formula  symmetry  theory  result
Li4ZnMnO6  C2, monoclinic  r²SCAN+U  Zn-site Vzz 0.78 ×10²¹ V/m²; asymmetry parameter η of the Zn EFG tensor 0.10; magnitude of CQ(Zn) 2.31 MHz; highest pure quadrupole resonance frequency of zinc 0.693 MHz; Mn-site Vzz -0.35 ×10²¹ V/m²; asymmetry parameter η of the Mn EFG tensor 0.39
BaSc4Zn5  P4/mmm, tetragonal  DFT (r2SCAN)  mean atoms-in-molecules (AIM) charge on Ba 0.90 e; mean atoms-in-molecules (AIM) charge on Sc 1.44 e; mean atoms-in-molecules (AIM) charge on Zn -1.34 e
Fe2Pt8Au  C2/m, monoclinic  DFT (r2SCAN)  mean atoms-in-molecules (AIM) charge on Fe 1.00 e; mean atoms-in-molecules (AIM) charge on Pt -0.25 e; mean atoms-in-molecules (AIM) charge on Au -0.01 e
Mg8NiAg2  C2/m, monoclinic  DFT (r2SCAN)  L* 90; a* value 0.00; b* coordinate in CIELAB colour space 1; C* (CIELAB color) 1
Hf3Ni4Bi4  I-42m  DFT (r2SCAN)  electron effective mass mn* (density of states) 0.40 mₑ; NC (300 K) 6.4e+18 cm⁻³; energy difference between the first and second conduction bands 0.09 eV; valence-band hole effective mass 0.65 mₑ; hole density-of-states effective mass 2.0 mₑ; valence band effective density of states Nv at 300 K 7.1e+19 cm⁻³
Nb2MoSe4S2  R3m, rhombohedral  r²SCAN+rVV10  average QTAIM atomic volume of Nb 13.4 Å3; average QTAIM atomic volume of Mo 13.5 Å3; average QTAIM atomic volume of Se 25.5 Å3; average QTAIM atomic volume of S 22.6 Å3
Pd2AgZn5  I4/mmm, tetragonal  DFT (r2SCAN)  Pd-site Vzz 1.01 ×10²¹ V/m²; asymmetry parameter η of the Pd EFG tensor 0.00; magnitude of CQ(Pd) 16.1 MHz; highest pure quadrupole resonance frequency of palladium 4.82 MHz; Ag-site Vzz -3.07 ×10²¹ V/m²; asymmetry parameter η of the Ag EFG tensor 0.00
InSnSb  Cm, monoclinic  r²SCAN+rVV10  average QTAIM atomic volume of In 24.2 Å3; average QTAIM atomic volume of Sn 27.0 Å3; average QTAIM atomic volume of Sb 30.9 Å3